First-principles data

Crystal & Symmetry & System & Theory & Remark & Result \\
\hline
WTeO$_{6}$ & Cmmm & under biaxial strain of +1.6% in the (100) plane & DFT (r2SCAN) & doubtful & m$_{h}$* (harmonic average over directions) 1.676 m₀; E(ε) − E(0) 10.57 meV per atom \\
PtSeO$_{4}$ & Cmcm & - & DFT-LDA & - & m$_{h}$* (harmonic average over directions) 1.891 m₀ \\
Cd4Mn6TeS3Se6 & Pm & - & MACE-MPA-0 (machine-learned potential) & - & bulk modulus K 43 GPa \\
Ge$_{3}$Hg$_{3}$Se$_{5}$Te & C2/m & - & DFT (PBEsol) & - & volume 22.9 Å³/atom \\
Sc$_{3}$BiTe$_{5}$Se & P2$_{1}$/m & - & DFT (r2SCAN) & - & calculated energy gap 0.71 eV \\
MnPd3Ni12 & P4/mmm & - & DFT (r2SCAN) & - & elastic stiffness c13 158.5 GPa; elastic stiffness c33 276.1 GPa; elastic stiffness c44 119.6 GPa; highest spin moment of any atom 3.660 μB; Poisson's ratio (Voigt–Reuss–Hill average) 0.303; polycrystalline P-wave velocity 5.768 km/s \\
Cs$_{4}$Ca$_{4}$AsPSb$_{2}$ & Ama2 & - & DFT (r2SCAN) & - & ΔE$_{f}$ -1.01 eV/atom \\
NbMn$_{2}$S$_{6}$ & C2/m & - & DFT-LDA & doubtful: it includes the strain energy of another functional's geometry & ΔE$_{f}$ -0.75 eV/atom \\
TaIr$_{3}$Al$_{2}$ & P4/mmm & - & DFT (r2SCAN) & - & volume 14.2 Å³/atom \\
MgLaNi$_{2}$Bi$_{2}$ & P$\bar{3}$m1 & - & PET-OMat-S (machine-learned potential) & without LO-TO splitting & highest-frequency Γ mode without LO–TO splitting 221 cm-1 \\
SrAl$_{6}$Zn$_{4}$ & P$\bar{6}$m2 & - & OFR2 & doubtful & average DOS within approximately ±0.4 eV of the Fermi level 0.355 states/eV per atom \\
CaK$_{2}$Se$_{2}$ & P$\bar{3}$m1 & under biaxial strain of -0.8% in the (10$\bar{1}$0) plane & DFT (PBEsol) & - & volume 30.3 Å³/atom \\